Simulation summary

With r2SCAN+U, we obtain for lithium chromate(V) [P212121] an average spin moment per Cr atom including induced moments of 1 Bohr magnetons.

Calculations on AlHf2V [P4/mmm] with r2SCAN yield a volume dependence of the magnetic moment, ∂ln m/∂ln V of 1.05 and a B of 121 GPa.

With r2SCAN+rVV10, we obtain for FeLa6Te2 [P-62m] a volume dependence of the magnetic moment, ∂ln m/∂ln V of 2.16 and a B of 43.6 GPa.

Calculations on La4InGe3 [Pmm2] with r2SCAN yield an occupation n_5d per La atom of 2.1, a lanthanum 5d band centre (filled states only, Fermi level at zero) of -1.68 eV, an occupation n_4f per La atom of 0.1, a lanthanum 4f band centre (filled states only, Fermi level at zero) of -1.42 eV, an occupation n_5s per In atom of 1.1 and an indium 5s band centre (filled states only, Fermi level at zero) of -5.38 eV.

Calculations on C15H15FN4O2S2 [P-1] with r2SCAN+rVV10 yield an occupation n_2p per C atom of 2.7, an occupied C 2p band center relative to the valence band maximum of -5.26 eV, an occupation n_1s per H atom of 0.7, an occupied H 1s band center relative to the valence band maximum of -5.76 eV, an occupation n_2p per O atom of 4.5 and an occupied O 2p band center relative to the valence band maximum of -3.58 eV.

With r2SCAN, we obtain for SrPdCuSb2 [P4/nmm] an avg. Bader vol. (Sr) of 19.5 Å^3, an avg. Bader vol. (Pd) of 21.9 Å^3, an avg. Bader vol. (Cu) of 16.9 Å^3 and an avg. Bader vol. (Sb) of 28.2 Å^3.

With r2SCAN+rVV10, we obtain for C3H8ClNO4 [P21/c] a principal component of the electric field gradient at the nitrogen site of 1.79 ×10²¹ V/m², a N quadrupolar asymmetry parameter ηQ of 0.37, a N quadrupolar coupling magnitude of 0.887 MHz, a highest nuclear quadrupole resonance frequency of nitrogen of 0.747 MHz, a principal component of the electric field gradient at the chlorine site of -0.99 ×10²¹ V/m² and a Cl quadrupolar asymmetry parameter ηQ of 0.92.

With r2SCAN, we obtain for GeRhZn [P4/nmm] a partial DOS of Rh 4d states at EF per eV and Rh atom of 0.45, a partial DOS of Zn 3d states at EF per eV and Zn atom of 0.006, a partial DOS of Ge 4s states at EF per eV and Ge atom of 0.075 and a partial DOS of Ge 4p states at EF per eV and Ge atom of 0.27.